r²SCAN+rVV10 predicts that two parallel MoSi₂N₄ layers in the registry midway between AbBcBbA BcCaCcB and AbBcBbA CaAbAaC (under a vertical pressure of 1 GPa, sites lettered from the bottom, anions in capitals) (remark: not checked against measurements) has an energy (enthalpy) relative to AbBcBbA BcCaCcB stacking of 16.02 meV per unit cell and a van der Waals gap (distance between facing atomic planes) of 2.988 Å.